First-principles data

titanium vanadium molybdenum nitride TiVMo2N4 (space group No. 156) by DFT-PBEsol (remark: without LO-TO splitting) -> ω_max(Γ) 637 1/cm
intermetallic FeCo2Al3 (space group No. 123), (101) slab, film 5.4 angstroms in thickness by DFT-PBEsol -> E_vac − E_F 4.31 eV
intermetallic TaW3Mo4 (space group No. 71), (100) slab, film 7.9 angstroms in thickness by MS-B86bl (remark: doubtful: it includes the strain energy of another functional's geometry) -> γ_surf 3.77 J/m2
intermetallic Sc2Pd3Sn2 (space group No. 160), neutral scandium vacancy (V_Sc) (11-fold site), 28-atom simulation cell, with respect to the elemental phases by PET-OMat-S (machine-learned potential) -> formation enthalpy 2.73 eV
Hf2TiGeO8 (space group P2), neutral Ge-on-Hf antisite (site 2 of 2), 36-atom cell, from the pure elements by vdW-DF-C09 (remark: doubtful: it includes the strain energy of another functional's geometry) -> formation enthalpy 6.37 eV
Fe3Pt2Pd (space group P4/mmm), (101) surface, 10.4 Å film by DFT-r2SCAN -> calculated bandgap 0.00 eV
intermetallic LaPtGa3 (space group No. 107), (100) slab, film 6.5 angstroms in thickness by HISS -> calculated bandgap 0.00 eV
scandium aluminum tungsten oxide Sc3Al3WO12 (space group No. 146), neutral oxygen self-interstitial (O_i), 38-site supercell by GAM -> net μ_spin per cell 2 μ_B, highest spin magnetic moment among all atomic sites 0.748 μ_B
α-As2Te3 (space group C2/m), V substituting for Te (site 3 of 3), 1 in 18 by PBEsol+DMFT -> maximum long-time d-shell magnetic moment in the paramagnetic phase 3.240 μ_B, max. instantaneous d moment 3.471 μ_B
Sr2YSbO6 (space group No. 14), (010) slab, film 11.7 angstroms in thickness by rev-vdW-DF2 -> VBM depth below vacuum 5.93 eV
nickel hafnium germanide Ni2HfGe2 (space group No. 129), neutral nickel vacancy (V_Ni) (5-fold site), 40-site supercell by TM -> D(E) averaged from about 0.4 eV below to about 0.4 eV above E_F 0.514 states/eV per atom
hafnium tantalum silicide HfTa3Si2 (space group No. 42), neutral hafnium-on-tantalum antisite (Hf_Ta) (next to 4 Hf, 4 Si and 7 Ta), 36-site supercell by MS0 -> D(E) averaged from about 0.4 eV below to about 0.4 eV above E_F 0.539 states/eV per atom